| crystal | system | functional | remark | shortest In-O bond distance [angstrom] | maximum bond distance r_max(In–O) [angstrom] |
|---|---|---|---|---|---|
| bare non-crystalline InGaZnO4 | surface In atom (bonded to 6 O; 3.7 Å below the adsorbate-free surface's top heavy atom) beside reacted InEt3 (split into C4H10In (on O) and C2H5 (on In)), areal coverage of 0.86 per square nanometer | r2SCAN+rVV10 | one small patch, and a learned potential made the glass; other products may be lower | 2.10 | 2.42 |